Computed values

Q: What does r2SCAN+rVV10 give for a free-standing (112) film of 8 cation layers cut from tetragonal (P42/nmc) Hf0.5Zr0.5O2 (indexed on a 3.6 × 3.6 × 5.2 Å cell, Hf and Zr in alternate planes, 2×1 cell, bare) (remark: not checked against measurements)?
A: The ΔE<sub>bulk</sub> of the parent phase relative to the m-phase (P21/c) is 94.9 meV per cation.

Task: estimate the r2SCAN on r2SCAN+rVV10 geometries result for a free-standing (011) film of 8 cation layers cut from polar orthorhombic (Pca21) ZrO2 (polar axis c, with 1 × (O replaced by 2 Cl) on each face per 38 Å² cell, faces named by its polarization as cut) (remark: not checked against measurements).
Answer: ΔE<sub>bulk</sub> of the parent phase relative to the m-phase (P21/c) 50.0 meV per cation

Q: What does r2SCAN on r2SCAN+rVV10 geometries give for a vacuum-separated HfO<sub>2</sub> (001) slab containing 2 cation planes and constructed from the antipolar orthorhombic structure (space group Pbca) (indices in the a, b, c = 10.0, 5.2, 5.0 Å setting, adsorbate-free) (remark: not checked against measurements)?
A: The ΔE<sub>bulk</sub> of the parent phase relative to the m-phase (P21/c) is 44.1 meV per cation.